DFT results

tungsten disilicide (#139), randomly distributed W vacancies, 3.2 defects per 100 lattice sites, i.e. 10% of the W sublattice by LDA on PBEsol geometries -> density of states at the Fermi level 0.10 states/(eV atom)